Calculated properties

Within r2SCAN meta-GGA, an O atom (bonded to 1 Ga and 2 Zn; 3.11 Å from the defect) at an O vacancy holding one H (charge +1; as H on metal; the missing O was bonded to 1 In, 2 Ga and 1 Zn; nearest metals Ga at 2.0 Å, Ga at 2.0 Å, Zn at 2.1 Å, In at 2.4 Å and Zn at 3.7 Å) in amorphous InGaZnO₄ with a low mass density of 5.24 g cm⁻³ (remark: such values missed their lab check; a learned potential made the glass; the structure isn't a minimum in HSE06) is found to have a ¹⁷O quadrupolar coupling constant C_Q of 4.27 MHz and an EFG asymmetry parameter η of 0.30.